First-principles data

r2SCAN+rVV10 predicts that tetragonal CCaCr (P4/nmm) has a mean Bader charge (Ca) of 1.09 e, a mean Bader charge (Cr) of 0.87 e and a mean Bader charge (C) of -1.96 e.

r2SCAN+rVV10 gives monoclinic Am2Cl8Fr (C2/m) an electrons per atom (filled shells, Am 6d) of 1.9, an electrons per atom (filled shells, Am 5f) of 6.1, a band centre from the Fermi level (filled shells, Am 5f) of -0.94 eV, an electrons per atom (filled shells, Cl 3p) of 5.3 and a band centre from the Fermi level (filled shells, Cl 3p) of -2.04 eV.